Calculated properties

crystal & symmetry & system & theory & remark & result \\
\hline
Ag8CuSb3 & P3m1 & - & DFT (PBEsol) & - & volume 18.9 Å³/atom \\
Ca$_{2}$LaCuSe$_{4}$ & Cmmm, no. 65 & - & r²SCAN+D3(BJ) & - & calculated band gap 1.34 eV \\
BaCa$_{3}$S$_{4}$ & Cmmm, no. 65 & - & HSEsol & - & calculated smallest direct gap 3.115 eV \\
MnCo$_{4}$Te$_{6}$ & R$\bar{3}$, no. 148 & (0001)-plane biaxial strain: -3%, cell clamped out of plane & DFT (PBEsol) & not the ground state & magnetic moment 0.25 μB/atom \\